## intergranular diffusion of Si along the Σ13 (431)[-111] symmetric tilt grain boundary of bcc Mo
DFT-PBEsol results
remark: the same calculation in r2SCAN missed its lab check
energy of substitutional Si relative to the lowest-energy Si configuration there: 0.00 eV
energy difference between the substitutional Si–vacancy pair on Mo sites and the most stable state of Si there: 1.52 eV
interstitial or interstitialcy Si defect energy, with the most stable Si state there as zero: 1.08 eV

## Si diffusion along the coherent interface of Rh(111) with Ru(0001), coincidence lattice with 1:1 surface cells, θ = 0°, ε(Ru) = -0.6%, -0.6%
DFT-r2SCAN results
remark: this method missed its lab check; an idealized interface
energy of substitutional Si relative to the lowest-energy Si configuration there: 0.00 eV
energy difference between the substitutional Si–vacancy pair on Rh sites and the most stable state of Si there: 1.63 eV

## Si diffusion along the (11-22)[1-100] symmetric tilt grain boundary in hcp Ru
DFT-PBEsol results
remark: the same calculation in r2SCAN missed its lab check
energy of substitutional Si relative to the lowest-energy Si configuration there: 0.00 eV
energy difference between the substitutional Si–vacancy pair on Ru sites and the most stable state of Si there: 2.16 eV
interstitial or interstitialcy Si defect energy, with the most stable Si state there as zero: 1.88 eV